compound & system & functional & remark & O K-edge onset energy relative to that of the same atom in the defect-free cell [eV] & shift in the center of gravity of the O K-edge absorption relative to the same atom without the defect [eV] \\
\hline
InGaZnO$_4$ in a low-density amorphous state at 4.75 g/cm³ & O atom (neighbours Ga at 1.83 Å (which has 4 O), Zn at 1.90 Å (3 O), In at 2.10 Å (5 O); 2.88 Å from the defect) at an O vacancy (charge +2; the missing O was bonded to 2 Ga and 1 Zn; nearest metals Ga at 2.5 Å, Ga at 2.9 Å, Zn at 3.0 Å, Ga at 3.6 Å and In at 3.8 Å) & LAK with a full core hole on r²SCAN geometries & such values missed their lab check; a learned potential made the glass & 0.46 & -0.04 \\